Calculated properties

Task: estimate the harmonic phonons (r2SCAN, with PBEsol+U's Born charges) result for Al$_3$V$_8$(BO$_3$)$_{11}$ (space group R32).
Answer: softest optical mode frequency at the Γ point (r2SCAN, negative for an unstable mode) 42 cm⁻¹, largest vibrational wavenumber at the Brillouin-zone centre (r2SCAN, LO shift omitted) 1236 cm⁻¹, r2SCAN frequency of the softest cell-doubling mode (imaginary shown as negative) 19 cm⁻¹, phonon ω$_{min}$ (r2SCAN, negative if imaginary, else 0) 0 cm⁻¹, ω$_{max}$ (r2SCAN) 1369 cm⁻¹ and centre of gravity of the r²SCAN vibrational density of states 568 cm⁻¹

Task: estimate the r2SCAN, harmonic result for Ba$_3$Bi$_4$O$_{12}$ (space group Im$\bar{3}$m).
Answer: softest optical mode frequency at the Γ point (r2SCAN, negative for an unstable mode) 40 cm⁻¹, largest vibrational wavenumber at the Brillouin-zone centre (r2SCAN, LO shift omitted) 526 cm⁻¹, r2SCAN frequency of the softest cell-doubling mode (imaginary shown as negative) 40 cm⁻¹, phonon ω$_{min}$ (r2SCAN, negative if imaginary, else 0) 0 cm⁻¹, ω$_{max}$ (r2SCAN) 529 cm⁻¹ and centre of gravity of the r²SCAN vibrational density of states 240 cm⁻¹